crystal; space group; functional; formation energy [eV/atom]
AlTaZn2; P4/mmm; PET-OMAD-S (machine-learned potential); -0.19